First-principles data

F-43m ZnTe(100) on Pnma LaAsTe(101) by r2SCAN+rVV10 -> work of separation 0.49 J/m², shortest distance across 2.65 Å, interface dipole 0.88 eV
P-62m Pd2Si(10-10) on P63/mmc SrCuAs(10-10) by r2SCAN+rVV10 with HSE06 band edges (remark: this method failed a lab check: a barrier's change between two metals on one substrate) -> electron barrier 0.63 eV, hole barrier -0.11 eV
R-3m RbLuO2(10-14) on P4mm BaTiO3(210) by r2SCAN+rVV10 -> work of separation 1.30 J/m², shortest distance across 1.84 Å, interface dipole -1.45 eV
TaIr3(100) (Pm-3m) on tin monoxide (001) (P4/nmm) by r2SCAN+rVV10 (remark: this method failed a lab check: work of separation) -> work of separation 2.40 J/m²